Simulation summary

PBE0@PBE predicts that a neutral S-on-Se antisite defect in Cd4S3Se (P3m1) (supercell of 32 atoms) has a calculated widest gap near the Fermi level of 2.499 eV and a calculated gap between filled and empty levels of 2.499 eV.

PBEsol gives the (001) surface of RuNiGeSi (P21) (14.1 Å thick film) a calculated band gap of 0.00 eV.

HSE06@PBE predicts that a freestanding sheet of Ga2SeS (P3m1) (1 ML) (remark: doubtful) has an ionization potential of 6.60 eV.

LDA gives YScAlN3 (P3m1) a lattice constant a of 3.157 Å and a lattice constant c of 7.651 Å.